According to DFT-PBEsol, Y$_3$AlO$_6$ [Cmc2$_1$, orthorhombic] has an electron effective mass m* of 0.53 m_0.

At the PW91 level, a freestanding sheet of Sb$_2$SeTe$_2$ [R3m, rhombohedral] (1L) shows an electron effective mass m* of 0.11 m_0.

According to DFT-PBEsol, SrPbHfTiO$_6$ [I$\bar{4}$, tetragonal] has an electron effective mass m* of 0.78 m_0.

At the PBE+D3(BJ) level, a freestanding sheet of BiSb$_3$Se$_2$Te$_4$ [Pm, monoclinic] (2-layer) shows an electron effective mass m* of 0.09 m_0.

According to r²SCAN+D3(BJ), H$_5$P$_3$O$_{10}$ [P$\bar{1}$, triclinic] has an electron effective mass m* of 0.52 m_0.

At the DFT (LDA) level, a freestanding sheet of 4H-SnS$_2$ (1L) shows an electron effective mass m* of 0.36 m_0.

At the DFT-PBEsol level, ZrTi3O8 [I-42m] (remark: doubtful) shows an electron effective mass m* of 1.13 m_0.

According to DFT (LDA), TaVSb$_2$O$_{10}$ [Cm, monoclinic] (remark: doubtful) has an electron effective mass m* of 0.64 m_0.

According to DFT (LDA), LiMg$_4$B$_3$N$_6$ [Im$\bar{3}$m, cubic] has an electron effective mass m* of 0.30 m_0.

According to DFT-r2SCAN, TiSn$_2$SiO$_8$ [C2/m, monoclinic] (remark: doubtful) has an electron effective mass m* of 1.90 m_0.

At the DFT-PBEsol level, Sc$_4$AlInN$_6$ [C2/m, monoclinic] shows an electron effective mass m* of 0.40 m_0.

At the PBEsol+D3(BJ) level, Zn$_4$Te$_2$SeS [P$\bar{4}$2m, tetragonal] shows an electron effective mass m* of 0.11 m_0.